DFT-r2SCAN gives Ir5 Mo4 V1 [P4/mmm] a mean Bader charge (V) of 1.18 e, a mean Bader charge (Mo) of 0.86 e and a mean Bader charge (Ir) of -0.93 e.